DFT results

| formula | space group | theory | result |
|---|---|---|---|
| CsMn4Cl9 | I41/a | r2SCAN+U+rVV10 | average on-site IFC (Cs) 20 N/m; average on-site IFC (Mn) 90 N/m; average on-site IFC (Cl) 67 N/m |
| AlGaSe₅Sr₂ | Cmc2₁ | r2SCAN+rVV10 | average on-site IFC (Sr) 73 N/m; average on-site IFC (Ga) 165 N/m; average on-site IFC (Al) 105 N/m; average on-site IFC (Se) 106 N/m |